## MnCsFrF5 (Pmmm), on the lattice of FrRbMnF5
r²SCAN results
θD from elastic constants: 212.9 K